1. glassy Ga$_2$O$_3$, O atom (bonded to 3 Ga at 1.82 to 2.09 Å) (the higher in coupling of 2 such), defect-free, quenched sample 6: r²SCAN (remark: such values missed their lab check; a learned potential made the glass) C_Q (e²qQ/h) of ¹⁷O 5.61 MHz, η (EFG) 0.33